First-principles data

Q: What does mBEEF give for rhombohedral Ag1 Sc1 Te2 in R3m, no. 160?
A: The mean atomic volume is 29.3 Å^3/atom.